Simulation summary

α-cristobalite SiO2(101) with 4.9 single silanols per nm², band of the O-H stretch of weakly hydrogen-bonded OH bonded to Si (the higher in wavenumber of 2 such; 2 modes per cell) at the reacting site before the step O-SiMe3* + ZrCl4 → O-ZrCl3* + SiMe3Cl (earlier: SiMe3(NMe2) binds at O-H and loses NMe2 as HNMe2), 1.6 nm² cell by DFT-PBEsol (remark: such values missed their lab check in r2SCAN+rVV10) → ω_harm (intensity-weighted mean) 3574 1/cm
amorphous Si3N4 with 4.3 NH2 and 4.3 NH per nm², band of the symmetric N-H stretch of weakly hydrogen-bonded NH2 bonded to Si (one mode per cell) at the reacting site after the step N-H* + Hf(NMe2)4 → N-Hf(NMe2)3* + HNMe2, 1.2 nm² cell by rev-vdW-DF2 (remark: such values missed their lab check in r2SCAN+rVV10; one small patch, and a learned potential made the glass; the product may have lower forms) → harmonic frequency 3359 1/cm
Ru(0001), with a quarter layer of O in hcp hollows (2×2), band of the in-plane vibration of H bonded to three Ru (the higher in wavenumber of 2 such; one mode per cell) at the reacting site after the step RuCp2 → C10H9Ru* + H* (RuCp2 dissociates at a C-H bond of a ring), cell covering 1.0 square nanometres by r2SCAN+rVV10 (remark: such values missed their lab check in r2SCAN+rVV10; the product may have lower forms) → harmonic frequency 921 1/cm, harmonic frequency with H replaced by D 652 1/cm
amorphous InGaZnO4 slab bearing 6.9 OH per square nanometer of surface, band of the bend of OH bonded to Ga and In (the highest in wavenumber of 3 such; one mode per cell) at the reacting site after the step O-H* + AlMe3 → O-AlMe2* + CH4, cell covering 1.2 square nanometres by DFT-PBEsol (remark: such values missed their lab check in r2SCAN+rVV10; one small patch, and a learned potential made the glass; the product may have lower forms) → harmonic frequency 1040 1/cm
Si(111), with one OH on each top Si atom, band of the Si-O stretch of OH bonded to Si (mixed with the motion of the slab's own bonds; the lower in wavenumber of 2 such; 7 modes per cell) at the reacting site before the step O-H* + HfCl4 → O-HfCl3* + HCl, 1.2 nm² cell by r2SCAN+rVV10 (remark: an idealized termination) → ω_harm (intensity-weighted mean) 802 1/cm, harmonic frequency with H replaced by D 808 1/cm
Ge, phosphorus–oxygen complex (P_Ge–O_i), at the measured lattice, charge +1, Cs symmetry, local vibrational mode: the 3rd highest of 4 by DFT-PBEsol → harmonic mode frequency ω (64-site supercell, Brillouin zone sampled at one point) 370 1/cm
bare Mo(110), band of the bend of CH bonded to two C and two Mo (mixed with the C-C stretch of CH bonded to two C and two Mo; the 3rd highest in wavenumber of 7 such; 2 modes per cell) at the reacting site after the step RuCp2 → Ru(C5H5)* + C5H5*, 1.1 nm² cell by rev-vdW-DF2 (remark: such values missed their lab check in r2SCAN+rVV10; the product may have lower forms) → ω_harm (intensity-weighted mean) 1202 1/cm
ferroelectric orthorhombic HfO2, zirconium–oxygen complex (Zr_Hf–O_i), charge 0, at a 3-fold site of O, C1 symmetry, local vibrational mode: the only one, mainly a stretch of O-O by HSE06 at r2SCAN's lattice (remark: its lab check passed, but had no case like this) → harmonic vibrational frequency 1054 1/cm